Relaxed structures from a DFT study of interstitial Ni at the threading edge (a-type) dislocation in SiC (P63mc)

They can include metastable forms and reference structures, such as a clean host or a free molecule. Learned potentials proposed many of the starting structures, and made any amorphous part.

The defect in the dipole's cell (C240NiSi240, charge +1, net moment 1 μB), relaxed in r2SCAN:
481
Lattice="13.9724 -16.1839 0.0157 16.7774 16.1839 -0.0009 0 0 10.0766" pbc="T T T"
Si 3.011 -3.27 0.005
Si 8.905 -3.334 0.009
Si 11.852 -3.202 0.01
Si 14.897 -3.148 0.009
Si 18.039 -3.048 0.011
Si 9.946 -0.526 0.01
Si 12.958 -0.447 0.011
Si 16.014 -0.387 0.021
Si 4.048 2.111 0.01
Si 7.645 2.098 0.024
Si 10.843 2.241 0.007
Si 13.924 2.312 0.007
Si 9.006 4.913 0.003
Si 12.124 4.997 0.003
Si 4.81 -0.772 0.076
Si 7.116 -0.804 0.112
Si 19.175 -0.251 0.105
C 5.961 -3.473 1.849
C 22.604 2.488 1.839
C 19.688 2.632 1.836
C 14.844 -13.965 1.897
C 10.426 -11.256 1.885
C 13.495 -11.276 1.896
C 16.628 -11.309 1.907
C 8.998 -8.598 1.881
C 12.038 -8.609 1.891
C 15.118 -8.587 1.9
C 18.235 -8.561 1.906
C 21.332 -8.54 1.908
C 7.485 -6.012 1.875
C 10.505 -5.967 1.887
C 13.532 -5.906 1.896
C 16.622 -5.84 1.901
C 22.908 -5.774 1.899
C 19.765 -5.722 1.91
C 8.911 -3.37 1.884
C 3.026 -3.264 1.887
C 11.855 -3.227 1.898
C 14.889 -3.164 1.903
C 24.628 -3.087 1.899
C 18.026 -3.041 1.91
C 21.426 -2.982 1.87
C 7.305 -0.764 1.936
C 4.682 -0.678 1.927
C 1.84 -0.492 1.874
C 10.036 -0.548 1.889
C 12.97 -0.457 1.896
C 15.975 -0.39 1.906
C 26.547 -0.416 1.891
C 29.597 -0.445 1.894
C 23.479 -0.329 1.87
C 4.103 2.101 1.896
C 7.499 2.057 1.905
C 10.769 2.212 1.898
C 28.514 2.249 1.888
C 13.871 2.299 1.892
C 25.488 2.297 1.876
C 16.834 2.412 1.876
C 5.817 4.818 1.894
C 8.974 4.886 1.903
C 12.098 4.973 1.895
C 15.148 5.042 1.888
C 24.196 5.025 1.871
C 18.136 5.13 1.877
C 21.18 5.138 1.878
C 22.725 7.647 1.875
C 10.471 7.667 1.892
C 13.561 7.699 1.888
C 16.605 7.726 1.883
C 19.65 7.694 1.879
C 21.202 10.215 1.874
C 18.179 10.331 1.883
C 12.06 10.382 1.885
C 15.139 10.379 1.884
C 16.822 13.032 1.885
C 13.77 13.061 1.884
C 18.978 -0.121 1.975
Si 13.213 -14.86 2.524
Si 11.921 -12.163 2.522
Si 15.018 -12.183 2.522
Si 10.5 -9.495 2.522
Si 13.566 -9.495 2.525
Si 16.671 -9.491 2.526
Si 19.788 -9.508 2.526
Si 9.001 -6.863 2.522
Si 5.949 -6.82 2.521
Si 12.031 -6.841 2.524
Si 15.096 -6.786 2.526
Si 18.215 -6.711 2.527
Si 21.328 -6.683 2.529
Si 7.457 -4.297 2.515
Si 4.453 -4.25 2.515
Si 10.423 -4.217 2.523
Si 13.412 -4.122 2.527
Si 16.511 -4.034 2.53
Si 22.995 -3.971 2.532
Si 26.153 -4.016 2.53
Si 19.729 -3.849 2.538
Si 5.982 -1.771 2.511
Si 8.732 -1.627 2.522
Si 3.196 -1.503 2.533
Si 11.569 -1.442 2.523
Si 14.552 -1.377 2.522
Si 17.64 -1.251 2.527
Si 24.952 -1.313 2.526
Si 28.017 -1.349 2.527
Si 5.704 0.983 2.473
Si 9.276 1.171 2.507
Si 2.371 1.256 2.505
Si 12.429 1.318 2.518
Si 15.458 1.394 2.519
Si 23.935 1.439 2.521
Si 26.93 1.356 2.521
Si 18.37 1.572 2.505
Si 4.207 3.917 2.501
Si 7.416 3.895 2.502
Si 10.587 4.017 2.514
Si 13.674 4.092 2.519
Si 25.65 4.068 2.517
Si 16.684 4.175 2.518
Si 22.663 4.235 2.52
Si 19.658 4.327 2.521
Si 8.928 6.721 2.516
Si 12.034 6.775 2.518
Si 15.096 6.816 2.52
Si 24.234 6.763 2.519
Si 18.12 6.859 2.521
Si 21.183 6.854 2.522
Si 19.667 9.418 2.521
Si 10.489 9.483 2.515
Si 13.591 9.483 2.517
Si 16.64 9.478 2.52
Si 15.264 12.148 2.517
Si 18.272 12.081 2.521
Si 17.07 14.805 2.514
Si 22.021 -1.331 2.57
Si 21.105 1.878 2.594
Ni 20.409 -0.102 3.458
C 5.959 -1.862 4.328
C 13.259 -14.866 4.423
C 11.94 -12.172 4.417
C 15.036 -12.187 4.422
C 10.505 -9.506 4.413
C 13.574 -9.502 4.42
C 16.677 -9.493 4.428
C 19.791 -9.519 4.434
C 9.001 -6.878 4.405
C 12.029 -6.854 4.416
C 5.945 -6.834 4.401
C 15.092 -6.793 4.426
C 18.218 -6.713 4.433
C 21.328 -6.685 4.436
C 4.446 -4.28 4.387
C 7.457 -4.329 4.391
C 10.419 -4.244 4.406
C 13.391 -4.136 4.422
C 16.492 -4.044 4.434
C 26.167 -4.019 4.43
C 22.979 -3.945 4.445
C 19.731 -3.822 4.442
C 8.756 -1.704 4.402
C 3.238 -1.526 4.407
C 11.525 -1.47 4.418
C 14.496 -1.404 4.42
C 28.063 -1.36 4.42
C 17.564 -1.309 4.422
C 24.978 -1.312 4.416
C 21.909 -1.207 4.374
C 5.653 1.06 4.417
C 9.253 1.173 4.425
C 2.408 1.26 4.415
C 12.377 1.307 4.424
C 26.972 1.343 4.414
C 15.399 1.381 4.425
C 23.97 1.415 4.401
C 18.289 1.582 4.42
C 21.101 1.653 4.37
C 4.212 3.925 4.411
C 7.408 3.868 4.416
C 10.574 4.006 4.418
C 13.655 4.077 4.42
C 25.66 4.055 4.41
C 16.667 4.163 4.417
C 22.656 4.192 4.398
C 19.655 4.279 4.401
C 8.921 6.709 4.419
C 24.232 6.748 4.404
C 12.029 6.767 4.418
C 15.093 6.805 4.414
C 18.12 6.84 4.405
C 21.177 6.835 4.399
C 19.664 9.403 4.399
C 10.486 9.482 4.419
C 13.597 9.476 4.414
C 16.647 9.467 4.407
C 15.287 12.137 4.408
C 18.29 12.069 4.4
C 17.119 14.789 4.409
Si 14.877 -13.971 5.046
Si 10.44 -11.265 5.041
Si 13.51 -11.284 5.042
Si 16.634 -11.315 5.04
Si 8.998 -8.609 5.042
Si 12.04 -8.618 5.043
Si 15.118 -8.596 5.044
Si 18.235 -8.575 5.046
Si 21.331 -8.553 5.047
Si 7.48 -6.032 5.042
Si 10.498 -5.985 5.044
Si 13.519 -5.919 5.045
Si 16.61 -5.856 5.048
Si 19.762 -5.739 5.045
Si 5.955 -3.521 5.046
Si 8.898 -3.426 5.049
Si 3.051 -3.28 5.034
Si 11.822 -3.246 5.045
Si 14.85 -3.182 5.049
Si 24.656 -3.085 5.046
Si 4.794 -0.698 5.002
Si 26.606 -0.425 5.042
Si 23.511 -0.336 5.025
Si 7.488 2.014 5.04
Si 4.105 2.113 5.023
Si 10.739 2.208 5.042
Si 28.552 2.239 5.043
Si 25.522 2.287 5.04
Si 22.596 2.441 5.038
Si 5.816 4.804 5.031
Si 8.963 4.863 5.029
Si 12.083 4.964 5.038
Si 15.132 5.037 5.045
Si 24.196 5.012 5.04
Si 18.138 5.111 5.047
Si 21.175 5.115 5.033
Si 22.719 7.635 5.039
Si 10.468 7.658 5.034
Si 13.561 7.693 5.038
Si 16.609 7.716 5.04
Si 19.65 7.685 5.039
Si 21.199 10.201 5.039
Si 18.189 10.324 5.036
Si 12.072 10.377 5.035
Si 15.154 10.372 5.037
Si 16.855 13.023 5.035
Si 13.806 13.055 5.032
Si 22.91 -5.771 5.052
Si 17.993 -3.073 5.06
Si 21.419 -2.93 5.058
Si 7.272 -1.028 5.1
Si 9.957 -0.564 5.066
Si 1.917 -0.502 5.056
Si 12.886 -0.468 5.055
Si 29.661 -0.453 5.051
Si 15.847 -0.374 5.068
Si 18.654 -0.071 5.135
Si 13.822 2.291 5.051
Si 16.771 2.42 5.072
Si 19.705 2.56 5.058
C 14.865 -13.967 6.94
C 10.437 -11.25 6.926
C 13.502 -11.272 6.932
C 16.626 -11.307 6.936
C 9.004 -8.582 6.921
C 12.039 -8.599 6.929
C 15.116 -8.587 6.937
C 18.234 -8.575 6.944
C 21.332 -8.548 6.946
C 7.486 -6 6.915
C 10.496 -5.95 6.925
C 13.523 -5.899 6.935
C 16.616 -5.847 6.945
C 19.753 -5.74 6.944
C 22.883 -5.739 6.949
C 5.955 -3.499 6.907
C 8.872 -3.353 6.915
C 3.043 -3.279 6.904
C 11.817 -3.221 6.929
C 14.863 -3.164 6.938
C 24.604 -3.067 6.941
C 5.134 -0.783 6.875
C 6.773 -0.808 6.889
C 9.804 -0.55 6.943
C 2.038 -0.508 6.938
C 12.866 -0.465 6.939
C 29.681 -0.451 6.938
C 15.903 -0.404 6.945
C 26.603 -0.422 6.93
C 18.924 -0.302 6.923
C 23.551 -0.338 6.905
C 4.106 2.115 6.926
C 7.58 2.09 6.938
C 10.788 2.229 6.938
C 28.54 2.246 6.932
C 13.867 2.297 6.94
C 25.516 2.299 6.923
C 16.852 2.371 6.95
C 22.623 2.539 6.895
C 19.733 2.58 6.914
C 5.828 4.798 6.932
C 8.99 4.901 6.925
C 12.104 4.986 6.93
C 15.158 5.038 6.931
C 18.153 5.123 6.921
C 24.203 5.051 6.916
C 21.179 5.173 6.899
C 10.468 7.682 6.93
C 13.565 7.706 6.928
C 16.612 7.729 6.922
C 19.647 7.711 6.913
C 22.723 7.669 6.914
C 21.198 10.223 6.912
C 18.184 10.339 6.916
C 12.056 10.396 6.928
C 15.147 10.386 6.923
C 16.85 13.033 6.918
C 13.783 13.065 6.921
C 18.007 -3.068 6.953
C 21.314 -2.868 6.957
Si 4.581 -2.491 7.546
Si 22.327 0.84 7.54
Si 21.194 3.483 7.549
Si 16.52 -13.11 7.569
Si 13.356 -13.049 7.565
Si 11.989 -10.37 7.563
Si 15.081 -10.39 7.564
Si 18.226 -10.431 7.567
Si 8.963 -10.316 7.561
Si 7.49 -7.713 7.561
Si 10.521 -7.705 7.563
Si 13.566 -7.692 7.564
Si 16.661 -7.671 7.566
Si 19.776 -7.613 7.566
Si 5.958 -5.182 7.563
Si 8.964 -5.098 7.567
Si 11.968 -5.007 7.564
Si 15.023 -4.967 7.566
Si 18.135 -4.889 7.568
Si 24.492 -4.868 7.564
Si 21.314 -4.782 7.562
Si 7.344 -2.547 7.57
Si 10.246 -2.332 7.566
Si 13.255 -2.257 7.566
Si 16.328 -2.2 7.571
Si 26.261 -2.193 7.562
Si 19.514 -2.07 7.571
Si 23.082 -2.084 7.559
Si 3.758 0.341 7.566
Si 8.086 0.337 7.588
Si 0.564 0.446 7.558
Si 11.226 0.453 7.574
Si 14.278 0.52 7.58
Si 25.163 0.536 7.556
Si 28.213 0.479 7.565
Si 17.273 0.614 7.608
Si 20.108 0.9 7.57
Si 5.836 2.927 7.57
Si 9.118 3.092 7.56
Si 12.267 3.196 7.566
Si 27.073 3.171 7.561
Si 15.303 3.268 7.577
Si 24.129 3.321 7.553
Si 18.242 3.399 7.569
Si 7.385 5.773 7.554
Si 10.515 5.861 7.556
Si 13.607 5.922 7.561
Si 16.635 5.982 7.563
Si 19.657 5.999 7.56
Si 22.715 5.958 7.558
Si 21.189 8.513 7.559
Si 8.904 8.592 7.554
Si 12.019 8.597 7.555
Si 15.096 8.617 7.558
Si 18.142 8.597 7.557
Si 19.73 11.162 7.556
Si 13.636 11.287 7.553
Si 16.706 11.266 7.555
Si 18.426 13.903 7.554
Si 15.385 13.961 7.551
C 8.952 -10.31 9.442
C 7.492 -7.698 9.441
C 5.963 -5.151 9.434
C 8.982 -5.08 9.449
C 4.525 -2.477 9.429
C 7.403 -2.505 9.435
C 3.569 0.37 9.434
C 8.288 0.377 9.443
C 25.036 0.548 9.449
C 22.045 0.854 9.432
C 27.034 3.182 9.447
C 24.098 3.325 9.424
C 18.283 3.399 9.429
C 21.199 3.531 9.413
C 16.648 5.985 9.446
C 19.66 6.014 9.439
C 22.719 5.975 9.435
C 21.194 8.524 9.44
C 15.093 8.623 9.449
C 18.137 8.603 9.445
C 19.716 11.167 9.445
C 13.617 11.295 9.449
C 16.688 11.275 9.448
C 18.376 13.915 9.445
C 15.335 13.968 9.446
C 14.436 -15.725 9.457
C 16.49 -13.1 9.471
C 13.318 -13.039 9.46
C 11.975 -10.362 9.455
C 15.07 -10.381 9.465
C 18.227 -10.43 9.473
C 10.523 -7.696 9.45
C 13.568 -7.679 9.461
C 16.666 -7.661 9.468
C 19.775 -7.599 9.473
C 22.877 -7.586 9.472
C 11.985 -4.988 9.459
C 15.043 -4.95 9.464
C 18.151 -4.87 9.472
C 24.479 -4.862 9.465
C 21.317 -4.782 9.465
C 10.3 -2.306 9.455
C 13.311 -2.238 9.463
C 16.386 -2.179 9.471
C 26.212 -2.187 9.462
C 19.583 -2.053 9.5
C 23.033 -2.089 9.462
C 11.344 0.475 9.454
C 14.388 0.534 9.465
C 28.129 0.488 9.457
C 17.45 0.61 9.484
C 20.411 0.894 9.456
C 5.841 2.888 9.467
C 9.154 3.109 9.468
C 12.313 3.21 9.462
C 15.354 3.279 9.456
C 7.387 5.777 9.461
C 10.528 5.872 9.46
C 13.622 5.931 9.454
C 12.018 8.605 9.453
Si 22.57 2.535 10.047
Si 14.815 -13.961 10.084
Si 13.483 -11.265 10.082
Si 16.61 -11.302 10.086
Si 10.418 -11.24 10.078
Si 8.998 -8.573 10.079
Si 12.034 -8.591 10.081
Si 15.111 -8.579 10.083
Si 18.232 -8.571 10.084
Si 21.332 -8.543 10.086
Si 7.486 -5.977 10.08
Si 10.504 -5.941 10.082
Si 13.532 -5.887 10.083
Si 16.624 -5.836 10.082
Si 19.755 -5.743 10.084
Si 22.889 -5.745 10.075
Si 5.956 -3.434 10.064
Si 24.585 -3.058 10.076
Si 21.336 -2.927 10.055
Si 1.908 -0.496 10.067
Si 26.509 -0.407 10.077
Si 29.6 -0.441 10.084
Si 23.362 -0.297 10.07
Si 25.465 2.312 10.071
Si 28.492 2.255 10.079
Si 16.92 2.391 10.08
Si 19.807 2.585 10.057
Si 5.827 4.796 10.071
Si 15.178 5.052 10.08
Si 18.175 5.131 10.076
Si 24.188 5.054 10.07
Si 21.185 5.197 10.081
Si 10.476 7.687 10.072
Si 13.569 7.715 10.075
Si 16.615 7.736 10.077
Si 19.651 7.728 10.079
Si 22.729 7.683 10.077
Si 21.203 10.245 10.078
Si 18.174 10.345 10.077
Si 12.05 10.403 10.069
Si 15.137 10.394 10.074
Si 16.815 13.045 10.075
Si 13.752 13.076 10.07

The defect in the dipole's cell (C240NiSi240, charge -1, net moment 1 μB), relaxed in r2SCAN:
481
Lattice="13.9724 -16.1839 0.0157 16.7774 16.1839 -0.0009 0 0 10.0766" pbc="T T T"
Si 3.01 -3.276 0.005
Si 8.9 -3.333 0.011
Si 11.848 -3.196 0.013
Si 14.893 -3.138 0.016
Si 18.033 -3.033 0.024
Si 9.938 -0.521 0.011
Si 12.95 -0.44 0.016
Si 16.006 -0.379 0.033
Si 4.053 2.114 0.009
Si 7.644 2.103 0.024
Si 10.841 2.247 0.009
Si 13.924 2.312 0.013
Si 16.923 2.38 0.017
Si 9.004 4.921 0.002
Si 12.124 5 0.005
Si 15.179 5.045 0.009
Si 18.179 5.113 0.009
Si 21.185 5.177 0.009
Si 16.617 7.725 0.004
Si 19.652 7.713 0.005
Si 4.805 -0.775 0.077
Si 7.108 -0.803 0.113
Si 19.166 -0.251 0.156
C 5.956 -3.478 1.85
C 23.586 -0.323 1.846
C 22.614 2.471 1.843
C 19.716 2.579 1.846
C 14.855 -13.963 1.895
C 10.433 -11.253 1.882
C 13.501 -11.272 1.893
C 16.633 -11.304 1.905
C 8.997 -8.601 1.881
C 12.038 -8.606 1.89
C 15.118 -8.583 1.899
C 18.236 -8.551 1.905
C 21.332 -8.528 1.908
C 7.481 -6.016 1.876
C 10.5 -5.966 1.888
C 13.526 -5.903 1.898
C 16.616 -5.835 1.902
C 22.909 -5.755 1.899
C 19.765 -5.702 1.91
C 8.901 -3.366 1.887
C 3.025 -3.27 1.887
C 11.843 -3.224 1.901
C 14.874 -3.161 1.909
C 24.643 -3.086 1.896
C 18.005 -3.031 1.921
C 21.438 -2.943 1.867
C 7.286 -0.759 1.939
C 4.675 -0.685 1.926
C 1.845 -0.493 1.872
C 10.017 -0.542 1.89
C 12.943 -0.452 1.899
C 15.931 -0.388 1.911
C 26.589 -0.414 1.885
C 29.616 -0.444 1.89
C 4.112 2.1 1.895
C 7.5 2.061 1.906
C 10.764 2.219 1.9
C 13.864 2.303 1.897
C 25.513 2.304 1.867
C 28.53 2.252 1.883
C 16.831 2.412 1.888
C 5.819 4.825 1.892
C 8.972 4.894 1.903
C 12.096 4.978 1.897
C 15.148 5.042 1.893
C 24.195 5.017 1.872
C 18.149 5.107 1.885
C 21.183 5.12 1.88
C 22.723 7.638 1.877
C 10.47 7.675 1.892
C 13.562 7.699 1.89
C 16.61 7.715 1.887
C 19.652 7.682 1.882
C 21.201 10.208 1.875
C 18.18 10.324 1.884
C 12.064 10.383 1.885
C 15.143 10.374 1.885
C 16.827 13.028 1.885
C 13.781 13.059 1.883
C 18.916 -0.129 2.031
Si 13.224 -14.859 2.52
Si 11.926 -12.161 2.518
Si 15.024 -12.179 2.519
Si 10.5 -9.496 2.52
Si 13.567 -9.491 2.523
Si 16.674 -9.483 2.524
Si 19.789 -9.495 2.524
Si 8.998 -6.867 2.522
Si 5.946 -6.831 2.522
Si 12.028 -6.838 2.525
Si 15.095 -6.779 2.527
Si 18.218 -6.691 2.527
Si 21.328 -6.66 2.527
Si 4.45 -4.258 2.515
Si 7.452 -4.301 2.516
Si 10.416 -4.214 2.525
Si 13.405 -4.116 2.53
Si 16.505 -4.023 2.536
Si 26.153 -4.013 2.527
Si 22.983 -3.927 2.53
Si 19.733 -3.8 2.54
Si 5.972 -1.778 2.512
Si 8.717 -1.62 2.524
Si 3.193 -1.509 2.532
Si 11.553 -1.436 2.528
Si 14.526 -1.369 2.535
Si 24.987 -1.308 2.515
Si 28.038 -1.348 2.522
Si 22.034 -1.194 2.514
Si 5.722 0.971 2.469
Si 9.278 1.181 2.509
Si 2.379 1.256 2.502
Si 12.426 1.324 2.524
Si 15.457 1.394 2.534
Si 23.958 1.439 2.503
Si 26.944 1.355 2.515
Si 18.368 1.564 2.547
Si 4.213 3.92 2.499
Si 7.417 3.902 2.501
Si 10.586 4.024 2.515
Si 13.674 4.091 2.524
Si 25.653 4.067 2.511
Si 16.687 4.163 2.528
Si 22.658 4.197 2.519
Si 19.675 4.27 2.525
Si 8.926 6.733 2.515
Si 24.231 6.749 2.518
Si 12.033 6.779 2.52
Si 15.097 6.81 2.524
Si 18.126 6.835 2.525
Si 21.182 6.83 2.524
Si 19.667 9.404 2.522
Si 10.483 9.496 2.513
Si 13.59 9.482 2.517
Si 16.642 9.466 2.521
Si 15.266 12.143 2.516
Si 18.272 12.072 2.521
Si 17.078 14.803 2.512
Si 17.586 -1.238 2.573
Si 21.131 1.684 2.551
Ni 20.427 -0.18 3.517
C 5.952 -1.867 4.329
C 21.986 -1.23 4.343
C 13.268 -14.865 4.42
C 11.945 -12.17 4.414
C 15.04 -12.184 4.42
C 10.506 -9.506 4.411
C 13.574 -9.499 4.419
C 16.678 -9.487 4.427
C 19.791 -9.51 4.433
C 8.999 -6.88 4.406
C 12.025 -6.852 4.416
C 5.943 -6.84 4.402
C 15.087 -6.79 4.427
C 18.216 -6.701 4.433
C 21.326 -6.67 4.435
C 4.443 -4.286 4.388
C 7.452 -4.332 4.393
C 10.409 -4.243 4.408
C 13.378 -4.135 4.425
C 16.476 -4.043 4.439
C 26.176 -4.018 4.428
C 22.991 -3.944 4.442
C 19.727 -3.793 4.443
C 8.742 -1.7 4.404
C 3.235 -1.531 4.406
C 11.504 -1.465 4.422
C 14.455 -1.394 4.43
C 28.081 -1.36 4.417
C 25.013 -1.31 4.41
C 5.658 1.054 4.415
C 9.245 1.179 4.427
C 2.414 1.259 4.413
C 12.362 1.312 4.429
C 26.983 1.346 4.409
C 15.38 1.375 4.436
C 23.979 1.416 4.39
C 18.259 1.6 4.44
C 21.084 1.657 4.361
C 4.215 3.928 4.409
C 7.407 3.874 4.416
C 10.569 4.012 4.42
C 13.649 4.077 4.424
C 25.665 4.055 4.405
C 16.655 4.166 4.425
C 22.658 4.184 4.398
C 19.653 4.274 4.406
C 8.919 6.718 4.419
C 24.232 6.743 4.403
C 12.027 6.77 4.42
C 15.089 6.806 4.418
C 18.118 6.833 4.409
C 21.178 6.826 4.401
C 19.664 9.395 4.4
C 10.488 9.485 4.419
C 13.598 9.476 4.415
C 16.648 9.462 4.409
C 15.292 12.134 4.408
C 18.29 12.062 4.4
C 17.126 14.787 4.408
C 17.455 -1.288 4.454
Si 14.881 -13.97 5.042
Si 10.439 -11.267 5.037
Si 13.511 -11.282 5.039
Si 16.637 -11.309 5.038
Si 8.995 -8.614 5.04
Si 12.038 -8.617 5.042
Si 15.117 -8.59 5.043
Si 18.236 -8.559 5.044
Si 21.33 -8.535 5.045
Si 7.477 -6.037 5.042
Si 10.493 -5.985 5.044
Si 13.515 -5.914 5.046
Si 16.605 -5.843 5.049
Si 22.913 -5.755 5.047
Si 19.76 -5.704 5.041
Si 5.951 -3.525 5.047
Si 3.049 -3.286 5.034
Si 11.813 -3.241 5.046
Si 14.837 -3.168 5.049
Si 24.661 -3.077 5.038
Si 21.439 -2.892 5.045
Si 4.788 -0.702 5.001
Si 29.667 -0.454 5.048
Si 26.617 -0.426 5.035
Si 23.527 -0.343 5.005
Si 18.793 -0.125 5.02
Si 7.493 2.02 5.04
Si 4.109 2.113 5.02
Si 10.738 2.211 5.044
Si 28.554 2.239 5.039
Si 25.518 2.283 5.031
Si 22.576 2.42 5.02
Si 5.818 4.814 5.03
Si 8.963 4.873 5.029
Si 12.085 4.965 5.04
Si 15.132 5.033 5.049
Si 24.191 5.001 5.036
Si 18.138 5.095 5.047
Si 21.172 5.097 5.032
Si 22.717 7.624 5.039
Si 10.469 7.666 5.034
Si 13.561 7.693 5.04
Si 16.61 7.708 5.042
Si 19.649 7.671 5.04
Si 21.198 10.192 5.04
Si 18.189 10.315 5.037
Si 12.073 10.381 5.034
Si 15.155 10.368 5.037
Si 16.857 13.019 5.034
Si 13.81 13.056 5.029
Si 8.891 -3.423 5.05
Si 17.961 -3.028 5.06
Si 7.261 -1.021 5.099
Si 9.947 -0.561 5.068
Si 1.918 -0.504 5.054
Si 12.877 -0.469 5.056
Si 15.86 -0.403 5.067
Si 13.824 2.283 5.055
Si 16.771 2.407 5.079
Si 19.688 2.54 5.053
C 14.87 -13.965 6.937
C 13.505 -11.269 6.929
C 16.629 -11.302 6.933
C 10.44 -11.249 6.923
C 9.003 -8.584 6.921
C 12.039 -8.597 6.929
C 15.115 -8.582 6.936
C 18.234 -8.565 6.943
C 21.331 -8.537 6.945
C 7.483 -6.003 6.917
C 10.492 -5.949 6.926
C 13.518 -5.896 6.936
C 16.611 -5.841 6.946
C 19.75 -5.725 6.942
C 22.884 -5.729 6.947
C 5.952 -3.501 6.908
C 8.867 -3.351 6.916
C 3.042 -3.283 6.904
C 11.808 -3.217 6.931
C 14.851 -3.16 6.941
C 24.612 -3.062 6.936
C 5.129 -0.785 6.875
C 6.767 -0.808 6.89
C 2.041 -0.509 6.936
C 9.793 -0.546 6.945
C 12.85 -0.46 6.943
C 29.69 -0.45 6.936
C 26.616 -0.419 6.925
C 18.888 -0.3 6.917
C 23.563 -0.333 6.896
C 4.109 2.117 6.924
C 7.578 2.094 6.938
C 10.781 2.234 6.94
C 28.547 2.248 6.927
C 13.857 2.299 6.946
C 25.522 2.301 6.915
C 22.623 2.531 6.887
C 19.731 2.571 6.921
C 5.828 4.805 6.931
C 8.988 4.908 6.925
C 12.101 4.989 6.932
C 15.154 5.035 6.937
C 24.204 5.046 6.914
C 18.152 5.113 6.925
C 21.179 5.162 6.902
C 10.467 7.688 6.93
C 13.564 7.706 6.93
C 16.612 7.723 6.925
C 19.647 7.702 6.916
C 22.723 7.662 6.915
C 21.197 10.217 6.913
C 18.184 10.333 6.917
C 12.058 10.398 6.927
C 15.149 10.384 6.924
C 16.853 13.031 6.917
C 13.789 13.066 6.919
C 17.992 -3.061 6.958
C 21.318 -2.853 6.952
C 15.879 -0.402 6.956
C 16.842 2.364 6.963
Si 4.578 -2.495 7.546
Si 25.167 0.537 7.546
Si 22.317 0.831 7.532
Si 24.122 3.311 7.547
Si 15.387 13.96 7.549
Si 16.524 -13.105 7.566
Si 13.359 -13.047 7.561
Si 11.989 -10.369 7.56
Si 15.082 -10.384 7.562
Si 18.228 -10.42 7.565
Si 8.96 -10.322 7.559
Si 7.487 -7.72 7.562
Si 10.519 -7.706 7.562
Si 13.565 -7.687 7.564
Si 16.66 -7.66 7.566
Si 19.776 -7.593 7.564
Si 22.876 -7.578 7.568
Si 5.956 -5.186 7.564
Si 8.96 -5.098 7.568
Si 11.964 -5.002 7.565
Si 15.02 -4.957 7.567
Si 18.131 -4.869 7.569
Si 24.493 -4.859 7.561
Si 21.313 -4.755 7.558
Si 7.339 -2.546 7.57
Si 10.241 -2.328 7.567
Si 13.249 -2.25 7.568
Si 16.318 -2.185 7.576
Si 26.263 -2.189 7.558
Si 23.083 -2.074 7.554
Si 19.491 -2.033 7.573
Si 3.758 0.343 7.565
Si 8.082 0.34 7.588
Si 0.567 0.448 7.555
Si 11.222 0.456 7.575
Si 14.279 0.519 7.582
Si 28.218 0.48 7.561
Si 17.291 0.586 7.599
Si 20.092 0.875 7.566
Si 5.838 2.934 7.568
Si 9.118 3.098 7.561
Si 12.269 3.197 7.568
Si 27.073 3.17 7.555
Si 15.307 3.257 7.584
Si 18.24 3.38 7.575
Si 21.189 3.464 7.551
Si 7.385 5.786 7.553
Si 10.516 5.868 7.557
Si 13.609 5.92 7.564
Si 22.711 5.945 7.558
Si 16.637 5.97 7.566
Si 19.656 5.983 7.562
Si 21.188 8.503 7.56
Si 12.02 8.601 7.555
Si 15.097 8.612 7.559
Si 18.143 8.587 7.559
Si 19.729 11.155 7.556
Si 13.638 11.288 7.552
Si 16.706 11.261 7.555
Si 18.426 13.901 7.553
C 8.952 -10.313 9.441
C 7.49 -7.701 9.441
C 5.96 -5.154 9.435
C 4.522 -2.48 9.428
C 7.397 -2.504 9.436
C 3.571 0.372 9.433
C 8.276 0.38 9.444
C 25.06 0.554 9.435
C 22.048 0.841 9.432
C 27.044 3.185 9.441
C 24.101 3.319 9.42
C 18.285 3.389 9.438
C 21.201 3.516 9.417
C 19.661 6.004 9.442
C 22.718 5.967 9.436
C 21.194 8.518 9.441
C 18.139 8.597 9.447
C 19.716 11.163 9.446
C 13.621 11.295 9.448
C 16.691 11.272 9.449
C 18.378 13.914 9.445
C 15.342 13.969 9.445
C 14.445 -15.722 9.454
C 16.497 -13.095 9.469
C 13.327 -13.035 9.456
C 11.978 -10.359 9.452
C 15.073 -10.377 9.463
C 18.228 -10.422 9.472
C 10.521 -7.696 9.451
C 13.567 -7.676 9.461
C 16.664 -7.655 9.468
C 19.775 -7.588 9.472
C 22.877 -7.577 9.471
C 8.977 -5.079 9.45
C 11.98 -4.985 9.46
C 15.037 -4.945 9.467
C 18.145 -4.862 9.474
C 24.482 -4.857 9.463
C 21.317 -4.771 9.461
C 10.291 -2.303 9.457
C 13.3 -2.233 9.466
C 16.374 -2.175 9.478
C 26.222 -2.184 9.459
C 23.044 -2.083 9.457
C 19.574 -2.05 9.511
C 11.33 0.481 9.456
C 14.373 0.539 9.469
C 28.144 0.492 9.451
C 17.439 0.61 9.495
C 20.41 0.874 9.462
C 5.841 2.893 9.466
C 9.149 3.115 9.468
C 12.308 3.215 9.465
C 15.35 3.278 9.463
C 7.386 5.786 9.46
C 10.526 5.878 9.46
C 13.621 5.932 9.458
C 16.65 5.978 9.451
C 12.019 8.607 9.454
C 15.096 8.62 9.451
Si 14.822 -13.958 10.081
Si 13.486 -11.261 10.079
Si 16.614 -11.296 10.084
Si 10.421 -11.24 10.075
Si 8.996 -8.578 10.079
Si 12.035 -8.589 10.08
Si 15.113 -8.573 10.082
Si 18.234 -8.558 10.083
Si 21.331 -8.529 10.085
Si 7.483 -5.982 10.081
Si 10.501 -5.94 10.083
Si 13.531 -5.881 10.084
Si 16.623 -5.825 10.084
Si 19.755 -5.723 10.086
Si 22.885 -5.73 10.077
Si 5.952 -3.438 10.065
Si 24.586 -3.05 10.078
Si 21.331 -2.908 10.064
Si 1.911 -0.496 10.066
Si 26.522 -0.403 10.075
Si 29.608 -0.439 10.082
Si 23.388 -0.29 10.067
Si 25.472 2.313 10.064
Si 28.499 2.257 10.075
Si 22.571 2.52 10.058
Si 19.808 2.562 10.073
Si 5.828 4.806 10.07
Si 24.186 5.043 10.072
Si 10.474 7.694 10.073
Si 13.569 7.714 10.077
Si 22.726 7.672 10.078
Si 21.201 10.237 10.079
Si 18.174 10.337 10.078
Si 12.049 10.407 10.069
Si 15.137 10.39 10.075
Si 16.816 13.042 10.075
Si 13.754 13.078 10.07
